Simulation summary

1. Sc3SiTe2 [#12], Ge_Si, 1/6 substitution: r2SCAN substitution energy -0.39 eV
2. ZnScMg2 [#216], V_Zn⁰, 32-atom host supercell, chemical potentials taken from the elemental phases: r2SCAN (remark: doubtful) formation energy 1.96 eV
3. Mo2V5(100) [#12], 4.5-Å-thick slab: LDA work function 3.99 eV
4. PtCo2Si2, slab model of the (100) surface, ~13 Å thick, indexed on the ordered crystal's axes, outermost Co replaced by Ru: r2SCAN work function 4.54 eV